formula; space group; functional; smallest vertical gap relative to the band gap E_g, both from DD-r2SCANH [eV]
icosahedral boron arsenide (B6As); -; DD-r2SCANH with spin-orbit coupling; 0.13
orthorhombic LiGeAsTe; No. 29; DD-r2SCANH with spin-orbit coupling; 0.34
NaBa3NbO6; R-3c; DD-r2SCANH with spin-orbit coupling; 0.00
SbSiTe3; R-3; DD-r2SCANH with spin-orbit coupling; 0.01
LiIn5S8; F-43m; DD-r2SCANH with spin-orbit coupling; 0.03
tetragonal LaCuOS; No. 129; DD-r2SCANH with spin-orbit coupling; 0.00
paralstonite BaCa(CO3)2; -; DD-r2SCANH with spin-orbit coupling; 0.00
cubic cadmium beryllium telluride (Cd3BeTe4); No. 215; DD-r2SCANH with spin-orbit coupling; 0.00